Simulation summary

Al3 Nb1 Rh2 (#123) (biaxial ε_∥ = -1%, (001) plane) was studied in DFT-PBEsol, where its volume equals 14.1 Å³ per atom.